{"compound": "InGa3O6", "space_group": "R-3", "method": "PBEsol", "remark": "doubtful", "lattice thermal conductivity along the c axis at 300 K [W/(m K)]": 4.829}
{"compound": "GaAl₂AsBi₂", "space_group": "No. 156", "method": "r2SCAN", "remark": "doubtful", "lattice thermal conductivity along the c axis at 300 K [W/(m K)]": 5.188}
{"compound": "In₃Al₂As₃Sb₂", "space_group": "No. 160", "method": "r2SCAN", "remark": "doubtful", "lattice thermal conductivity along the c axis at 300 K [W/(m K)]": 6.449}
{"compound": "Al₂CO", "space_group": "No. 122", "system": "ε_[100] = +2%, uniaxial", "method": "r2SCAN", "remark": "doubtful: two programs disagree under PBEsol", "lattice thermal conductivity along the c axis at 300 K [W/(m K)]": 42.28}
{"compound": "TiSi₅C₆", "space_group": "No. 156", "method": "r2SCAN", "remark": "doubtful: two programs disagree under PBEsol", "lattice thermal conductivity along the c axis at 300 K [W/(m K)]": 41.72}
{"compound": "PbSi₅C₆", "space_group": "No. 115", "method": "r2SCAN", "remark": "doubtful", "lattice thermal conductivity along the c axis at 300 K [W/(m K)]": 32.53}
{"compound": "PbGe2", "space_group": "I41/amd", "method": "r2SCAN", "remark": "doubtful; metallic, and in good metals electrons carry most of the heat; the lattice part leaves out scattering by electrons, so may be too high", "lattice thermal conductivity along the c axis at 300 K [W/(m K)]": 9.547}
{"compound": "GeSi₂", "space_group": "No. 141", "system": "pressurized to 1 GPa", "method": "r2SCAN", "remark": "doubtful: two programs disagree under PBEsol", "lattice thermal conductivity along the c axis at 300 K [W/(m K)]": 54.66}
{"compound": "ZnGa₄P₄S", "space_group": "No. 160", "method": "PBEsol", "remark": "doubtful", "lattice thermal conductivity along the c axis at 300 K [W/(m K)]": 32.98}
{"compound": "InGa3P2As2", "space_group": "R3m", "method": "r2SCAN", "remark": "doubtful", "lattice thermal conductivity along the c axis at 300 K [W/(m K)]": 14.92}
{"compound": "ordered InP₀.₂₅As₀.₇₅", "space_group": "No. 156", "method": "PBEsol", "remark": "doubtful", "lattice thermal conductivity along the c axis at 300 K [W/(m K)]": 19.72}
{"compound": "BeCd₂ZnS₄", "space_group": "No. 160", "method": "r2SCAN", "remark": "doubtful", "lattice thermal conductivity along the c axis at 300 K [W/(m K)]": 2.042}